DFT results

- CaAl2Te4 (P4/nbm), Te vacancy, in the growth that favours it most: r²SCAN+rVV10 with HSE06 band edges defect formation energy at the valence band maximum (q = +2) 0.53 eV, defect formation energy at the valence band maximum (q = +1) 1.45 eV, defect formation energy at the valence band maximum (q = 0) 2.02 eV, defect formation energy at the valence band maximum (q = -1) 4.08 eV, defect formation energy at the valence band maximum (q = -2) 6.34 eV
- Zn3GaAlSe6 (R3, #146), Ga antisite on the Zn site, at the defect's most favorable μ limit: r²SCAN with HSE06 band edges defect formation energy at the valence band maximum (q = +1) -1.16 eV, defect formation energy at the valence band maximum (q = -1) 3.60 eV
- MgGeN2 (Cm, #8), substitutional Li impurity at the Mg site, lattice site 2a (0.25 0 0.75), host decomposition products as atomic reservoirs: r²SCAN with HSE06 band edges (remark: further charges may be stable) defect formation energy at the valence band maximum (q = 0) 2.01 eV, defect formation energy at the valence band maximum (q = -1) 2.83 eV
- Sr2MgBiSb (Cmc21, #36), substitutional C impurity at the Bi site, at the defect's most favorable μ limit: r²SCAN+rVV10 with HSE06 band edges (remark: further charges may be stable) defect formation energy at the valence band maximum (q = 0) 2.78 eV, defect formation energy at the valence band maximum (q = -1) 3.13 eV